crystal & symmetry & case & theory & remark & result \\
\hline
Zr2PSe2 & C2/m & - & LDA & - & mean density of states in a window of roughly ±0.4 eV centred on E$_{F}$ 0.336 states/eV per atom \\
Mn2AlGe & I4mm & -1% uniaxial strain along [110] & r2SCAN & - & minimum optical phonon frequency ω$_{min}$ at the Γ point (imaginary modes negative) 115.2 1/cm \\
SrInP & No. 156 & - & r2SCAN & - & m$_{e}$* 0.32 m₀ \\
Ag$_{2}$SnPbBr$_{6}$ & No. 8 & biaxially strained by +1% in the (001) plane & PBEsol & without LO-TO splitting & highest-frequency Γ mode without LO–TO splitting 159 1/cm \\